First-principles data

Within r²SCAN+rVV10, the (10-14) face of Sb7Te in R-3m is found to have a work function φ of 4.37 eV. Within HSE06 hybrid DFT, TiTl4O4 in I-4 is found to have a calculated E_gap of 2.93 eV. The (102) face of RuCu2SiSe4 in I-42m was studied in r2SCAN meta-GGA, where its work function φ equals 5.15 eV. Hf2Te7 in P2_1/m was studied in r²SCAN+D4, where its mass per unit volume equals 7.00 g/cm3 and its decomposition energy (negative if stable) equals 31 meV/atom.